Computed values

The (11-20) surface of BaAgBi (space group P63/mmc) (9.8 Å film) was studied in PET-OMAD-S (machine-learned potential), where its surface energy equals 0.63 J/m2.